Computed values

compound  system  method  remark  result
aqueous Ti-O scission with OH⁻ as the etching species (Ti(OH)₃-OTi(OH)₃ cluster for TiO₂)  1 M etchant, +3 explicit H2O, hydrolytic cleavage  ωB97M-V/SMD//B3LYP-D4  this method missed its lab check; the change with temperature is unreliable; the metal has fewer neighbors than in many solids, so may react far more easily than its film; the metal may hold too few waters; ωB97M-V's barriers on metals are below measured ones; forms with a further bridge, which can be much lower, were left out  Gibbs free energy of activation ΔG‡ at 80 °C for the greatest climb from the reactants or any previously reached minimum 36.8 kJ mol⁻¹; lg(k/s⁻¹) per bond from Eyring theory at 80 °C and c(etchant) = 1 mol/L 7.4
breaking of the silicon-silicon bond in Si(OH)₃-SiH₃ (a molecular model of silicon) by H₃PO₄ under aqueous conditions  associative pathway, 3 additional explicit waters, etchant concentration 1 mol/L  ωB97M-V/SMD//B3LYP-D4  this method missed its lab check; the change with temperature is unreliable  Gibbs free energy of activation ΔG‡ at 80 °C for the greatest climb from the reactants or any previously reached minimum 109.6 kJ mol⁻¹; lg(k/s⁻¹) per bond from Eyring theory at 80 °C and c(etchant) = 1 mol/L -3.3; Gibbs free energy of activation ΔG‡ at 160 °C for the greatest climb from the reactants or any previously reached minimum 126.8 kJ mol⁻¹; lg(k/s⁻¹) per bond from Eyring theory at 160 °C and c(etchant) = 1 mol/L -2.3